LAK on r2SCAN geometries run on low-density a-InGaZnO4 (ρ = 5.53 g/cm³), O atom (bonded to 2 In and 1 Ga; 2.64 Å from the defect) at interstitial H (charge -1; as H on metal; nearest metals Zn at 1.7 Å, In at 1.9 Å, Zn at 2.9 Å, In at 2.9 Å and In at 3.4 Å) (remark: such values missed their lab check; a learned potential made the glass; usually not the lowest form at this charge) finished: oxygen-17 quadrupolar coupling C_Q = 5.13 MHz